Computed values

crystal & system & method & remark & result \\
\hline
Si(100)-(2×1), with one H on each dimer atom & etch step (*Si)2(*SiH)SiH + H2O2(g) → (*Si)(*SiH)SiH(OH) + *Si(OH) (H2O2 breaking the Si-Si back bond), 1.18 nm² cell & HSE06-D3(BJ)//r²SCAN+rVV10 & not checked against measurements & adsorption energy E_ads prior to reaction, with negative values for exothermic adsorption -0.27 eV; energy change from the separated reactants to the product -4.00 eV \\
hydroxylated α-cristobalite SiO2(101) with 4.9 single silanols per nm² & reaction O-SiMe3* + MgCp2 → O-Mg(C5H5)* + Si(C5H5)Me3 (inhibitor's displacement; following O-H* + SiMe3(NMe2) → O-SiMe3* + HNMe2; the grafted Si is bonded to one O of the surface), 1.63 nm² cell & r²SCAN+rVV10 & not checked against measurements & E_ads of the unreacted molecule (negative = bound) -0.88 eV; energy of reaction between isolated reactants and isolated products 0.54 eV; reaction energy at the most stable site found, from separated reactants to separated products 0.47 eV; E(adsorbed products) − E(separated reactants), before desorption -0.24 eV; product desorption energy 0.77 eV \\
otherwise H-covered Si(001) with a (2×1) reconstruction & reaction Si3H8(g) → SiH(SiH3)2* + H* (dissociative adsorption; SiH(SiH3)2 goes to the Ge atom and H to the Si atom) at the two atoms of one dimer (bare Si and bare Ge), 2.36 nm² cell & ωB97M-V//r²SCAN+rVV10 & not checked against measurements & E_ads of the unreacted molecule (negative = bound) -0.76 eV; energy change on going from the separated reactants to the product -2.61 eV \\